When Na2Li3Fe5O10 (space group Pm) is calculated with r²SCAN+U, the formation energy is -1.85 eV/atom.

When NaAg₂TaTe₄ (space group P4̄2m) is calculated with r2SCAN, the formation energy is -0.43 eV/atom.

When CaSiS₃ (space group P2₁2₁2₁) is calculated with r²SCAN+rVV10, the formation energy is -1.41 eV/atom.

When SrCa₂N₂ (space group P3̄m1) is calculated with PBEsol, the formation energy is -0.75 eV/atom.